DFT results

Crystal	Symmetry	System	Theory	Result
KLiHgS2	P3m1	-	r²SCAN	density 4.39 g/cm³; energy above competing phases 15 meV/atom; cohesive energy 2.76 eV/atom
In2Te3S2	Cmc2_1	-	r²SCAN+rVV10	density 5.16 g/cm³; energy above competing phases 52 meV/atom; cohesive energy 3.13 eV/atom
Ca4Rh6TlP6	Im-3m	-	r²SCAN	density 6.52 g/cm³; energy above competing phases 83 meV/atom; cohesive energy 4.71 eV/atom; states at Fermi level 0.24 per eV per atom
LaGaGeI	P-3m1	-	r²SCAN+D4	net magnetic moment 0.00 μB/atom
RhSbTe	Pca2_1	-	r²SCAN	formation energy -0.56 eV/atom
PbLaAgCl6	P3	-	r²SCAN+rVV10	formation energy -1.91 eV/atom
Ba2Pb	Pnma	-	HSE	calculated band gap 0.37 eV
KNb(BO3)2	R-3	-	r²SCAN	highest vibration at Γ, without the longitudinal shift 1224 cm⁻¹; strongest Raman line between 120 and 400 cm⁻¹ 395 cm⁻¹; scattering efficiency of the strongest Raman line between 120 and 400 cm⁻¹ 160.7 10⁻⁹ per cm and steradian; scattering efficiency of all the Raman lines between 120 and 400 cm⁻¹, longitudinal ones aside 181.1 10⁻⁹ per cm and steradian; share of the strongest Raman line between 120 and 400 cm⁻¹ in the spectrum's area 27 %
α-gallium germanium telluride	-	-	r²SCAN+rVV10	mean electron effective mass 0.10 m_e
PaPtP	P6_3/mmc	-	GGA-PBEsol	net magnetic moment 0.00 μB/atom
LaPdCuSi2	I-4m2	-	GGA-PBEsol	phonon-limited resistivity at 300 K 13.5 μΩ cm
NbRhGe	Pnma	-	r²SCAN, from the Fermi surface	mean plasma frequency 1.62 eV
ScSn	I4_1/amd	-	r²SCAN	formation energy -0.65 eV/atom
PdAl2	Fm-3m	wavelength: 633, thickness: 10	PBEsol, for the best-conducting or the mean polarisation	energy of the lowest plasmon for the best-conducting or the mean polarisation 2.63 eV
LaYO2Se	I4mm	-	r²SCAN	net magnetic moment 0.00 μB/atom
TlSb2O3I	R3	-	HSE	calculated band gap 2.95 eV
Li2CdGeTe4	I-42m	-	r²SCAN+rVV10	density 4.82 g/cm³; energy above competing phases 15 meV/atom; cohesive energy 2.91 eV/atom
Li2SnGeO4	Cm	-	GGA-PBEsol	net magnetic moment 0.00 μB/atom
MgGa2Ge2O8	P-3	-	r²SCAN	formation energy -2.06 eV/atom
Na2LuInO4	C2/m	-	the Wannier-Mott model (on r²SCAN's masses and permittivity)	binding energy of the exciton by the Wannier-Mott model 0.312 eV; radius of the exciton by the Wannier-Mott model 6.6 Å
CsAgCdTe2	P21/c	-	r²SCAN+rVV10	net magnetic moment 0.00 μB/atom
Cs2LiAsO4	Cmc2_1	-	r²SCAN	density 4.55 g/cm³; energy above competing phases -10 meV/atom; cohesive energy 4.09 eV/atom
RbLaO2	R-3m	-	r²SCAN with independent particles and G0W0's gap, where absorption reaches 1 per μm	photon energy at which absorption reaches 1 per μm 5.48 eV
NaCa2BiH2	Cmcm	-	r²SCAN	net magnetic moment 0.00 μB/atom
Na2GeTeO6	P-31c	-	r²SCAN	calculated least direct gap 3.82 eV
CsInBr4	Pnma	-	r²SCAN+rVV10	density 3.99 g/cm³; energy above competing phases 41 meV/atom; cohesive energy 2.94 eV/atom
Si2IBr	P3m1	-	r²SCAN+rVV10	net magnetic moment 0.00 μB/atom
NaBBr4	I-42m	-	r²SCAN	volume 28.9 Å³/atom
Li2BaSn	Pmmn	-	r²SCAN+rVV10	volume 28.0 Å³/atom
Ag4Al3Si3O12Cl sodalite	-	-	r²SCAN	density 3.90 g/cm³; energy above competing phases 18 meV/atom; cohesive energy 5.47 eV/atom
Li7Sn2	Cmmm	-	r²SCAN, from the optical spectrum	plasma energy of the free electrons 2.49 eV
KCaI3 (potassium calcium iodide)	Cmcm	-	r²SCAN+rVV10	net magnetic moment 0.00 μB/atom